(101)-oriented α-cristobalite SiO2 with 4.9 single surface silanol groups per square nanometer, etch step (*O)3Si(NH2) + HCl(g) → (*O)2SiCl(NH2) + *OH (HCl breaking the Si-O back bond), 1.63 nm² cell by RPBE//r2SCAN+rVV10 (remark: not checked against measurements) -> E_ads of the reactant (negative if bound) -0.05 eV, relative energy of the product (separated reactants = 0) 1.68 eV, reaction energy ΔE at the best site identified (product minus isolated reactants) 0.46 eV
Si(111) covered by 1 ML H (one per top Si atom), etch step (*Si)SiH2Cl + H2O(g) → *SiH + SiH2Cl(OH)(g) (H2O breaking the last Si-Si back bond), 1.15 nm² cell by ωB97M-V//r2SCAN+rVV10 (remark: not checked against measurements) -> reactant adsorption energy before reaction (negative means binding) -0.21 eV, E_rxn, isolated reactants to isolated products -0.68 eV, ΔE from separated reactants to adsorbed products, prior to desorption -0.92 eV, desorption energy of the product molecule 0.24 eV